Simulation summary

## initially clean Ni(100) after adsorption of 12.5 S atoms per nm², 0.96 nm² slab cell
r2SCAN+rVV10 results
remark: a rebuilt layer, which a real surface needn't reach; from a provisional projection; this coverage is unstable against its neighbours, or a lower structure was missed
back-bond strength as mean ICOHP before modification, Ni–Ni bonds that stay intact at surface Ni bonding to 2 added S: -1.10 eV
mean ICOHP of the intact Ni–Ni back bonds after modification, for surface Ni bonded to 2 added S: -0.90 eV